Compound, Space group, System, Theory, Remark, Result
wurtzite zinc(II) oxide, -, "Sn_Zn, charge +1, spin 1/2, about C3v symmetry, nucleus: Zn with 4 O at 1.94 to 2.04 Å, 3.32 Å from the atom with the most spin, mean of 6 alike", DD-PBE0 on HSE06 geometries, probably depends on the cell's size, eQV_zz/h (⁶⁷Zn) 14.5 MHz; ∫(ρ↑ − ρ↓) dV over the atom's Voronoi cell 0.011 electrons
monoclinic InGaZnO4 (IGZO), "P2/m, no. 10", "Co_Ga, Ga and Zn ordered in rows, charge +1, spin 3/2, about Cs symmetry, nucleus: Zn with 4 O at 1.97 to 2.01 Å, 3.36 Å from the atom with the most spin, mean of 2 alike", HSE, "the ground state is unsure; the sign means little, as η is near 1", eQV_zz/h (⁶⁷Zn) 8.74 MHz; asymmetry of the EFG tensor 0.94